Crystal & Case & Theory & Remark & Result \\
\hline
Ir(111)/bcc Ta(110) CSL heterointerface containing Cl & most stable site, one solute atom per 0.77 nm², matched at 6:5 surface cells, rotated by 19.5°, Ta strained by 0.8% and -1.3% & r²SCAN & an idealized interface, with no sites tried inside the Ta & minimum Cl-Ta distance from the solute 2.34 angstrom; Bader charge on the Cl solute atom -1.14 e; site volume of the Cl solute from Voronoi tessellation 14.2 Å^3 \\
Cl substituting for Ru at the RuAl(110)/Ta-terminated WC-type TaN(0001) coincidence interface & most stable site, one solute atom per 1.51 nm², matched at 6:10 surface cells, rotated by 24.7°, TaN strained by 1.6% and -0.5% & r²SCAN & an idealized interface, with no sites tried inside the TaN & minimum Cl-Ta distance from the solute 2.41 angstrom; minimum Cl-Ru distance from the solute 2.44 angstrom; minimum Cl-Al distance from the solute 2.47 angstrom; Bader charge on the Cl solute atom -0.96 e; site volume of the Cl solute from Voronoi tessellation 15.6 Å^3 \\
Cl substituting for Ir at the IrAl(110)/Ta-terminated WC-type TaN(0001) coincidence interface & most stable site, one solute atom per 1.14 nm², matched at 9:16 surface cells, rotated by 5.9°, TaN strained by -0.4% and -4.2% & r²SCAN & an idealized interface, with no sites tried inside the TaN & minimum Cl-Ta distance from the solute 2.33 angstrom; minimum Cl-Al distance from the solute 2.55 angstrom; minimum Cl-Ir distance from the solute 3.10 angstrom; site volume of the Cl solute from Voronoi tessellation 14.9 Å^3 \\
Cl substituting for Ni at the NiAl(110)/Ta-terminated WC-type TaN(0001) coincidence interface & most stable site, one solute atom per 1.51 nm², matched at 13:20 surface cells, rotated by 16.1°, TaN strained by 1.5% and -0.6% & r²SCAN & an idealized interface, with no sites tried inside the TaN & minimum Cl-Ta distance from the solute 2.35 angstrom; minimum Cl-Al distance from the solute 2.72 angstrom; minimum Cl-Ni distance from the solute 2.81 angstrom; minimum Cl-N distance from the solute 3.04 angstrom; site volume of the Cl solute from Voronoi tessellation 14.9 Å^3 \\